DFT-r2SCAN predicts that the 189Os Mössbauer effect in trigonal K₃YOs₂O₉ (space group No. 164) has a Mössbauer quadrupole coupling of osmium of -0.94 mm/s, an electric field gradient (EFG) V_zz at osmium nuclei of -1.32 ×10²¹ V/m² and a quadrupole asymmetry parameter for osmium of 0.00. DFT-r2SCAN gives the 189Os Mössbauer effect in rhombohedral NiOsF₆ (space group No. 148) a Mössbauer quadrupole coupling of osmium of 30.65 mm/s, an electric field gradient (EFG) V_zz at osmium nuclei of 43.0 ×10²¹ V/m² and a quadrupole asymmetry parameter for osmium of 0.10. r²SCAN+rVV10 predicts that the 189Os Mössbauer effect in monoclinic Na₂TlOsBr₈ (space group No. 10) has a Mössbauer quadrupole coupling of osmium of 21.21 mm/s, an electric field gradient (EFG) V_zz at osmium nuclei of 29.8 ×10²¹ V/m² and a quadrupole asymmetry parameter for osmium of 0.76. DFT-r2SCAN predicts that the 189Os Mössbauer effect in monoclinic KNiOs₂O₈ (space group No. 12) has a Mössbauer quadrupole coupling of osmium of -7.63 mm/s, an electric field gradient (EFG) V_zz at osmium nuclei of -10.7 ×10²¹ V/m² and a quadrupole asymmetry parameter for osmium of 0.51. DFT-r2SCAN predicts that the 189Os Mössbauer effect in rhombohedral Sc₄OsCu₂Ga (space group No. 166) has a Mössbauer quadrupole coupling of osmium of 0.26 mm/s, an electric field gradient (EFG) V_zz at osmium nuclei of 0.36 ×10²¹ V/m² and a quadrupole asymmetry parameter for osmium of 0.00. DFT-r2SCAN gives the 189Os Mössbauer effect in monoclinic KLa₂OsO₆ (space group No. 14) a Mössbauer quadrupole coupling of osmium of -5.32 mm/s, an electric field gradient (EFG) V_zz at osmium nuclei of -7.47 ×10²¹ V/m² and a quadrupole asymmetry parameter for osmium of 0.34. DFT-r2SCAN predicts that the 121Sb Mössbauer effect in monoclinic Ba₄RhSb (space group No. 15) has a Mössbauer quadrupole coupling of antimony of -2.65 mm/s, an electric field gradient (EFG) V_zz at antimony nuclei of 6.05 ×10²¹ V/m² and a quadrupole asymmetry parameter for antimony of 0.78. r²SCAN+rVV10 predicts that the 189Os Mössbauer effect in triclinic RbAg₂OsBr₈ (space group No. 2) has a Mössbauer quadrupole coupling of osmium of 11.12 mm/s, an electric field gradient (EFG) V_zz at osmium nuclei of 15.6 ×10²¹ V/m² and a quadrupole asymmetry parameter for osmium of 0.09. r²SCAN+rVV10 gives the 189Os Mössbauer effect in orthorhombic Cs₂OsO₅ (space group No. 42) a Mössbauer quadrupole coupling of osmium of -29.82 mm/s, an electric field gradient (EFG) V_zz at osmium nuclei of -41.9 ×10²¹ V/m² and a quadrupole asymmetry parameter for osmium of 0.60. DFT-r2SCAN predicts that the 189Os Mössbauer effect in tetragonal NdOsSi₃ (space group No. 107) has a Mössbauer quadrupole coupling of osmium of -4.37 mm/s, an electric field gradient (EFG) V_zz at osmium nuclei of -6.14 ×10²¹ V/m² and a quadrupole asymmetry parameter for osmium of 0.00. DFT-r2SCAN gives the 189Os Mössbauer effect in orthorhombic SmOs₂B₂ (space group No. 70) a Mössbauer quadrupole coupling of osmium of 23.23 mm/s, an electric field gradient (EFG) V_zz at osmium nuclei of 32.6 ×10²¹ V/m² and a quadrupole asymmetry parameter for osmium of 0.60. r²SCAN+rVV10 gives the 189Os Mössbauer effect in orthorhombic OsOF₃ (space group No. 63) a Mössbauer quadrupole coupling of osmium of -16.16 mm/s, an electric field gradient (EFG) V_zz at osmium nuclei of -22.7 ×10²¹ V/m² and a quadrupole asymmetry parameter for osmium of 0.21. DFT-r2SCAN gives the 189Os Mössbauer spectrum of Ce2UOs3 (space group R-3m) a Mössbauer quadrupole coupling of osmium of 27.76 mm/s, an electric field gradient (EFG) V_zz at osmium nuclei of 39.0 ×10²¹ V/m² and a quadrupole asymmetry parameter for osmium of 0.02. r²SCAN+rVV10 predicts that the 189Os Mössbauer effect in monoclinic Rb₂OsBr₄F₂ (space group No. 12) has a Mössbauer quadrupole coupling of osmium of 13.86 mm/s, an electric field gradient (EFG) V_zz at osmium nuclei of 19.5 ×10²¹ V/m² and a quadrupole asymmetry parameter for osmium of 0.01. DFT-r2SCAN gives the 189Os Mössbauer effect in apatite-type Ba₅Os₃O₁₅Cl a Mössbauer quadrupole coupling of osmium of 45.50 mm/s, an electric field gradient (EFG) V_zz at osmium nuclei of 63.9 ×10²¹ V/m² and a quadrupole asymmetry parameter for osmium of 0.02. DFT-r2SCAN predicts that the 99Ru Mössbauer effect in orthorhombic Ca₂LaRu (space group No. 62) has a Mössbauer quadrupole coupling of ruthenium of 0.58 mm/s, an electric field gradient (EFG) V_zz at ruthenium nuclei of 7.49 ×10²¹ V/m² and a quadrupole asymmetry parameter for ruthenium of 0.81. DFT-r2SCAN gives the 189Os Mössbauer effect in monoclinic Rb₅OsO₆ (space group No. 12) a Mössbauer quadrupole coupling of osmium of 14.07 mm/s, an electric field gradient (EFG) V_zz at osmium nuclei of 19.8 ×10²¹ V/m² and a quadrupole asymmetry parameter for osmium of 0.09. DFT-r2SCAN predicts that the 189Os Mössbauer effect in orthorhombic ordered Ta₁.₅Nb₀.₅Os (space group No. 65) has a Mössbauer quadrupole coupling of osmium of 11.75 mm/s, an electric field gradient (EFG) V_zz at osmium nuclei of 16.5 ×10²¹ V/m² and a quadrupole asymmetry parameter for osmium of 0.06. DFT-r2SCAN predicts that the 189Os Mössbauer effect in orthorhombic HoOsB₂ (space group No. 62) has a Mössbauer quadrupole coupling of osmium of 11.84 mm/s, an electric field gradient (EFG) V_zz at osmium nuclei of 16.6 ×10²¹ V/m² and a quadrupole asymmetry parameter for osmium of 0.72. DFT-r2SCAN predicts that the 189Os Mössbauer effect in orthorhombic Tb₂OsB₆ (space group No. 55) has a Mössbauer quadrupole coupling of osmium of 3.94 mm/s, an electric field gradient (EFG) V_zz at osmium nuclei of 5.53 ×10²¹ V/m² and a quadrupole asymmetry parameter for osmium of 0.98. DFT-r2SCAN predicts that the 189Os Mössbauer effect in cubic Y₃Os₄Ge₁₃ (space group No. 223) has a Mössbauer quadrupole coupling of osmium of 2.83 mm/s, an electric field gradient (EFG) V_zz at osmium nuclei of 3.97 ×10²¹ V/m² and a quadrupole asymmetry parameter for osmium of 0.00. DFT-r2SCAN predicts that the 189Os Mössbauer effect in trigonal Rb₃TlOs₂O₈ (space group No. 164) has a Mössbauer quadrupole coupling of osmium of -1.77 mm/s, an electric field gradient (EFG) V_zz at osmium nuclei of -2.48 ×10²¹ V/m² and a quadrupole asymmetry parameter for osmium of 0.12. r²SCAN+rVV10 predicts that the 189Os Mössbauer spectrum of CuOsCl6 (space group C2/m) has a Mössbauer quadrupole coupling of osmium of 10.14 mm/s, an electric field gradient (EFG) V_zz at osmium nuclei of 14.2 ×10²¹ V/m² and a quadrupole asymmetry parameter for osmium of 0.16. DFT-r2SCAN gives the 189Os Mössbauer effect in tetragonal BaMg₂OsH₈ (space group No. 131) a Mössbauer quadrupole coupling of osmium of -9.18 mm/s, an electric field gradient (EFG) V_zz at osmium nuclei of -12.9 ×10²¹ V/m² and a quadrupole asymmetry parameter for osmium of 0.00. DFT-r2SCAN gives the 189Os Mössbauer effect in cubic Ra₂AcOsO₆ (space group No. 225) a Mössbauer quadrupole coupling of osmium of 0.02 mm/s, an electric field gradient (EFG) V_zz at osmium nuclei of 0.032 ×10²¹ V/m² and a quadrupole asymmetry parameter for osmium of 0.00. r²SCAN+rVV10 predicts that the 189Os Mössbauer effect in monoclinic OsICl₆ (space group No. 12) has a Mössbauer quadrupole coupling of osmium of 19.33 mm/s, an electric field gradient (EFG) V_zz at osmium nuclei of 27.1 ×10²¹ V/m² and a quadrupole asymmetry parameter for osmium of 0.02. r²SCAN+rVV10 predicts that the 121Sb Mössbauer spectrum of Bi2SbTe3 (space group P-3m1) has a Mössbauer quadrupole coupling of antimony of -0.17 mm/s and an electric field gradient (EFG) V_zz at antimony nuclei of 0.39 ×10²¹ V/m². r²SCAN+rVV10 predicts that the 189Os Mössbauer effect in orthorhombic Cs₂OsBr₂F₄ (space group No. 69) has a Mössbauer quadrupole coupling of osmium of 20.23 mm/s, an electric field gradient (EFG) V_zz at osmium nuclei of 28.4 ×10²¹ V/m² and a quadrupole asymmetry parameter for osmium of 0.29. DFT-r2SCAN gives the 189Os Mössbauer effect in tetragonal SrOs₂P₂ (space group No. 139) a Mössbauer quadrupole coupling of osmium of 16.61 mm/s, an electric field gradient (EFG) V_zz at osmium nuclei of 23.3 ×10²¹ V/m² and a quadrupole asymmetry parameter for osmium of 0.00. r²SCAN+rVV10 predicts that the 189Os Mössbauer effect in triclinic C₃H₈Cl₅N₂NaO₂Os (space group No. 2) has a Mössbauer quadrupole coupling of osmium of 30.19 mm/s, an electric field gradient (EFG) V_zz at osmium nuclei of 42.4 ×10²¹ V/m² and a quadrupole asymmetry parameter for osmium of 0.33. DFT-r2SCAN gives the 189Os Mössbauer effect in tetragonal Ta₆MoOs (space group No. 139) a Mössbauer quadrupole coupling of osmium of -0.09 mm/s. r²SCAN+rVV10 gives the 189Os Mössbauer spectrum of Rb2OsBr4Cl2 (space group C2/m) a Mössbauer quadrupole coupling of osmium of 16.41 mm/s, an electric field gradient (EFG) V_zz at osmium nuclei of 23.0 ×10²¹ V/m² and a quadrupole asymmetry parameter for osmium of 0.22.